First-principles data

PBE run on zirconium niobium nitride (Zr₂NbN₃) (P3̄m1) finished: V/N = 11.7 Å^3/atom
PBE run on dysprosium cobalt phosphide (Dy₆Co₆P₁₇) (I4̄3m) finished: lattice parameter along the a axis = 9.916 angstrom